DFT-PBEsol gives the bcc Mo(110) / 3.5 O atoms per nm² / bcc W(110) junction (listed from the bottom up, strained by up to 0.3%, close-packed rows parallel) (remark: the same calculation in r2SCAN missed its lab check; an idealized interface) a smallest work of separation among the possible fracture planes of 4.89 J/m^2.

DFT-PBEsol predicts that the Σ7 (21-30) twin boundary in WC-type MoP (remark: not checked against measurements) has a work of separation, W$_{sep}$ of 4.27 J/m^2.

DFT (r2SCAN) gives the (32-51)-twin boundary in WC-prototype TaN (remark: not checked against measurements) a work of separation, W$_{sep}$ of 3.75 J/m^2.

hybrid DFT (HSE06) predicts that the Σ25 (534)[11-2] symmetric tilt grain boundary in diamond-cubic Si (remark: not checked against measurements) has a work of separation, W$_{sep}$ of 2.50 J/m^2.

DFT (r2SCAN) predicts that the Σ85 (920)[001] symmetric tilt grain boundary in fcc Al (remark: not checked against measurements) has a work of separation, W$_{sep}$ of 1.62 J/m^2.

DFT-PBEsol predicts that the [010] symmetric tilt grain boundary with (1 0 11) boundary plane in C11b MoSi$_2$ (remark: not checked against measurements) has a work of separation, W$_{sep}$ of 3.51 J/m^2.

hybrid DFT (HSE06) gives the Σ9 (221)[1-10] symmetric tilt grain boundary in diamond-cubic C (remark: not checked against measurements) a work of separation, W$_{sep}$ of 8.76 J/m^2.

DFT (r2SCAN) predicts that (30-34)/(30-34) symmetric tilt interface with common [1-210] axis between two grains of hcp Zr (remark: not checked against measurements; r2SCAN puts another bulk phase lower; may depend on the cell's size) has a work of separation, W$_{sep}$ of 2.92 J/m^2.

hybrid DFT (HSE06) gives the Σ51 (551)[1-10] symmetric tilt grain boundary in diamond-cubic Ge (remark: not checked against measurements) a work of separation, W$_{sep}$ of 2.01 J/m^2.

DFT-PBEsol predicts that the twin boundary with (433) boundary plane in WSi$_2$ (C11b structure) (remark: not checked against measurements) has a work of separation, W$_{sep}$ of 3.66 J/m^2.

DFT-PBEsol predicts that the metal-to-metal interface of fcc Ir(111) with an interfacial Cl dose of 12.1 × 10¹⁴ at/cm² (listed from the bottom up, close-packed rows parallel, the two leads twinned) (remark: the same calculation in r2SCAN missed its lab check; an idealized interface; a small or negative work is unsure) has a smallest work of separation among the possible fracture planes of 0.03 J/m^2.

DFT-PBEsol gives the Σ9 (114)[1-10] symmetric tilt grain boundary in CsCl-type RuAl (remark: not checked against measurements) a work of separation, W$_{sep}$ of 4.10 J/m^2.

DFT-PBEsol predicts that the Σ31 (7-32)[11-2] symmetric tilt grain boundary in bcc Mo (remark: not checked against measurements) has a work of separation, W$_{sep}$ of 4.84 J/m^2.

RPBE gives the Σ17 (223) twin boundary in B20 CoSi (remark: not checked against measurements; a lower structure may exist; may not be converged) a work of separation, W$_{sep}$ of 3.04 J/m^2.

DFT-PBEsol gives the fcc Cu Σ17 [001](410) symmetric tilt GB (remark: not checked against measurements) a work of separation, W$_{sep}$ of 2.94 J/m^2.

RPBE predicts that the (41-52) twin boundary in WC-type WC (remark: not checked against measurements) has a work of separation, W$_{sep}$ of 3.69 J/m^2.

DFT (r2SCAN) gives N at 6.9 atoms per nm² sandwiched by CsCl-type NiAl(110) on either side (listed from the bottom up, close-packed rows parallel) (remark: this method missed its lab check; an idealized interface; a lower structure may exist) a smallest work of separation among the possible fracture planes of 2.74 J/m^2.

DFT (r2SCAN) gives a Σ3 asymmetric tilt grain boundary joining (22-1) and (001) planes about a [1-10] tilt axis in CsCl-type RhAl (remark: not checked against measurements) a work of separation, W$_{sep}$ of 3.57 J/m^2.

DFT-PBEsol predicts that the coincidence interface of Rh(111) with O-terminated α-quartz SiO2(0001) (matched at 13:4 surface cells, rotated by 13.9°, SiO2 strained by -1.5% and -1.5%) (remark: the same calculation in r2SCAN missed its lab check; an idealized interface; the bare oxygen-rich face may have a lower form; its electronic or magnetic state is unsure; the clean interface may be only metastable) has a work of separation, with each side retaining its own interfacial atoms of 3.80 J/m^2.

DFT-PBEsol predicts that the Σ3 (110)/(114)[1-10] asymmetric tilt grain boundary in rock-salt MgO (remark: not checked against measurements) has a work of separation, W$_{sep}$ of 2.00 J/m^2.

DFT-PBEsol predicts that the Σ5 (001) twist grain boundary in rock-salt TiN (remark: not checked against measurements; the cut leaves faces that lie above the crystal's plain ones) has a work of separation, W$_{sep}$ of 1.48 J/m^2.

DFT (r2SCAN) gives the (10-11)[1-210] symmetric tilt grain boundary in AlB2-type TiB2 (remark: not checked against measurements) a work of separation, W$_{sep}$ of 3.51 J/m^2.

DFT (r2SCAN) predicts that the Σ33 [11-2](714) symmetric tilt boundary in IrAl (CsCl structure) (remark: not checked against measurements) has a work of separation, W$_{sep}$ of 3.21 J/m^2.

DFT (r2SCAN) predicts that the Σ89 (850)[001] symmetric tilt grain boundary in fcc Rh (remark: not checked against measurements) has a work of separation, W$_{sep}$ of 3.91 J/m^2.